{"formula": "CsCl-type NdHg(110) deposited on orthorhombic germanium selenide (001)", "xc": "r²SCAN+rVV10", "shortest distance across the interface [Å]": 2.55, "interface dipole barrier [eV]": -0.56}
{"formula": "palladium(001) bonded to Mo-terminated molybdenum monocarbide (0001) (tungsten carbide structure)", "xc": "r²SCAN+rVV10", "ideal work of separation [J/m²]": 5.14, "Wad (capped at 2γ_metal) [J/m²]": 4.20, "contact angle [degrees]": 0, "metal–substrate distance [Å]": 2.09}
{"formula": "Cmcm ScGe2(010) on Pnma BaCu2S2(001)", "xc": "r²SCAN+rVV10", "remark": "this method failed a lab check: work of separation", "ideal work of separation [J/m²]": 1.89}
{"formula": "cubic zirconium nitride (100) deposited on cubic rubidium hexachlorostannate (100)", "xc": "r²SCAN+rVV10", "remark": "this method failed a lab check: work of separation", "ideal work of separation [J/m²]": 0.40}
{"formula": "zirconium digermanide on 4H-SiC(0001)", "xc": "r²SCAN with HSE06 band edges", "remark": "this method failed its lab check", "φBn [eV]": 1.10, "φBp [eV]": 2.04}
{"formula": "Hf(0001) on Zr-ended ZrB2(0001) (aluminium diboride structure)", "xc": "r²SCAN+rVV10", "ideal work of separation [J/m²]": 3.98, "Wad (capped at 2γ_metal) [J/m²]": 3.98, "contact angle [degrees]": 33, "metal–substrate distance [Å]": 2.78}
{"formula": "cubic cadmium selenide (110) covered by tetragonal InGaAs2(112) [zincblende (110)], fit 2", "xc": "r²SCAN+rVV10 with dielectric-dependent hybrid r²SCAN band edges", "remark": "not checked against measurements", "hole barrier from InGaAs2 into CdSe [eV]": 1.05, "electron barrier from CdSe into InGaAs2 [eV]": -0.12}
{"formula": "yttrium antimonide on 6H-SiC(0001)", "xc": "r²SCAN with HSE06 band edges", "remark": "this method failed its lab check", "φBn [eV]": 1.04, "φBp [eV]": 1.87}
{"formula": "monolayer MoSSe (S side down) on Cd(0001)", "xc": "r²SCAN+rVV10 with HSE06 band edges", "remark": "this method failed a lab check: a barrier's change between two contacts, against spectra", "φBn [eV]": 0.197, "φBp [eV]": 1.751}
{"formula": "tungsten(110) bonded to calcium fluoride (111) (fluorite structure)", "xc": "r²SCAN+rVV10", "metal–substrate distance [Å]": 2.25}
{"formula": "monoclinic Pd5B2(100) deposited on tetragonal hafnium oxide (100)", "xc": "r²SCAN+rVV10", "remark": "this method failed a lab check: work of separation", "ideal work of separation [J/m²]": 1.58}
{"formula": "tantalum nitride (10-11) [P-6m2] deposited on monoclinic yttrium tantalate (010)", "xc": "r²SCAN+rVV10", "remark": "this method failed a lab check: work of separation", "ideal work of separation [J/m²]": 2.25}
{"formula": "F-43m CdTe(110) on Pnma YScO3(001)", "xc": "r²SCAN+rVV10", "ideal work of separation [J/m²]": 0.63, "shortest distance across the interface [Å]": 2.22, "interface dipole barrier [eV]": 0.62}
{"formula": "crystalline Mo3ScN4 gate electrode on a-HfO2, interfacial oxygen 4.5 nm⁻²", "xc": "r²SCAN with HSE06 band edges", "remark": "a learned potential made the glass; doubtful", "φBp [eV]": 2.937}
{"formula": "hexagonal zirconium(0001) deposited on cubic lead sulfide (111)", "xc": "r²SCAN+rVV10", "remark": "this method failed a lab check: work of separation", "ideal work of separation [J/m²]": 2.88}
{"formula": "orthorhombic SrGd2O4(001) covered by rock-salt terbium nitride (100)", "xc": "r²SCAN+rVV10 with HSE06 band edges", "remark": "4f levels left out", "hole barrier from TbN into SrGd2O4 [eV]": 1.80, "electron barrier from SrGd2O4 into TbN [eV]": -2.56}